{"compound": "Hf3ZrSe8", "system": "sheet", "method": "DFT-PBE", "electron affinity χ [eV]": 5.0}
{"compound": "Nb3VC3Si", "space_group": "P3m1", "method": "DFT (r2SCAN)", "cell volume per atom [Å^3/atom]": 12}